Simulation summary

La2Pd2Sn, thin film exposing the (100) face, around 12 Å in thickness, indices relative to the ordered structure's axes, outermost La exchanged for Lu
functional: r2SCAN
electronic DOS in a window of about ±0.2 eV centered on the Fermi energy: 0.436 states/eV per atom

(001) monoclinic Au2Zn4Zr3 surface (space group C2/m), 14.0 Å slab
functional: PBEsol
electronic DOS in a window of about ±0.2 eV centered on the Fermi energy: 0.623 states/eV per atom

(100) tetragonal AlAuTa2 surface (space group I4/mmm), 5.8 Å slab
functional: r2SCAN
electronic DOS in a window of about ±0.2 eV centered on the Fermi energy: 0.793 states/eV per atom

(10-10) hexagonal SSc surface (space group P6_3/mmc), 9.2 Å slab
functional: HSE06
electronic DOS in a window of about ±0.2 eV centered on the Fermi energy: 0.496 states/eV per atom

PSe2Y3, thin film exposing the (10-10) face, ~14 Å thick ({211} of the parent cubic lattice), outermost Y replaced by Sc
functional: r2SCAN
electronic DOS in a window of about ±0.2 eV centered on the Fermi energy: 0.428 states/eV per atom

(110) tetragonal SeSn surface (space group I4/mmm), 9.1 Å slab
functional: PBEsol
electronic DOS in a window of about ±0.2 eV centered on the Fermi energy: 0.130 states/eV per atom

(010) orthorhombic CMo2NTi2 surface (space group Imm2), 8.4 Å slab
functional: PBEsol
electronic DOS in a window of about ±0.2 eV centered on the Fermi energy: 0.831 states/eV per atom

(10-10) hexagonal Al3Cu2PtZr3 surface (space group P-62m), 11.4 Å slab
functional: HSE06
electronic DOS in a window of about ±0.2 eV centered on the Fermi energy: 0.356 states/eV per atom